r2SCAN+D3(BJ) predicts that C12H14Ru (P212121) (at 1.5 GPa) has a distance from H to its farthest first-shell neighbor of 1.098 Å.
r2SCAN+D3(BJ) gives C26H12Br4FeO2S12 (C2/c) (-1% biaxial strain in the (001) plane) a distance from H to its farthest first-shell neighbor of 1.083 Å.
r2SCAN+D3(BJ) predicts that C11H20N2O3 (P1) (at 2 GPa) has a distance from H to its farthest first-shell neighbor of 1.095 Å and a dilatation ΔV/V of -9.964 %.
HSE06+D3 gives C8H8N4O2 (P21/c) (at 1 GPa) a distance from H to its farthest first-shell neighbor of 1.093 Å and a dilatation ΔV/V of -5.329 %.
r2SCAN+D3(BJ) predicts that C18H4Cl4As4S4 (P-1) has a distance from H to its farthest first-shell neighbor of 1.084 Å.
HSE06+D3 predicts that C10H6Te2 (P-1) (-1.2% biaxial strain in the (001) plane) has a distance from H to its farthest first-shell neighbor of 1.084 Å.
HSE06+D3 predicts that C10H6O6 (C2/c) (at 1.5 GPa) has a distance from H to its farthest first-shell neighbor of 1.076 Å and a dilatation ΔV/V of -8.398 %.
r2SCAN+D3(BJ) predicts that CH8N4O4S (P-1) has a distance from H to its farthest first-shell neighbor of 1.052 Å.
r2SCAN+D3(BJ) gives C6H8O2 (C2/c) (at 4 GPa) a distance from H to its farthest first-shell neighbor of 1.087 Å and a dilatation ΔV/V of -16.69 %.
rVV10 gives C52H46O4 (P-1) a distance from H to its farthest first-shell neighbor of 1.106 Å.
HSE06+D3 gives C2H10N2O5 (P21212) (+0.8% biaxial strain in the (100) plane) a distance from H to its farthest first-shell neighbor of 1.035 Å and an out-of-plane strain normal to (100) of -0.593 %.
r2SCAN+D3(BJ) predicts that C5H7N3O3 (P21/c) has a distance from H to its farthest first-shell neighbor of 1.090 Å.
r2SCAN+D3(BJ) predicts that C20H20S2 (P-1) has a distance from H to its farthest first-shell neighbor of 1.095 Å.
DFT (PBEsol) gives KH2PO3S (Cm) (+1% biaxial strain in the (001) plane) a distance from H to its farthest first-shell neighbor of 1.056 Å and an out-of-plane strain normal to (001) of -0.514 %.
HSE06+D3 predicts that C4H9N5 (C2/c) (-0.5% biaxial strain in the (001) plane) has a distance from H to its farthest first-shell neighbor of 1.092 Å and an out-of-plane strain normal to (001) of 0.518 %.
r2SCAN+D3(BJ) gives C12H8Br2AuN4 (P-1) (at 7.5 GPa) a distance from H to its farthest first-shell neighbor of 1.081 Å and a dilatation ΔV/V of -22.20 %.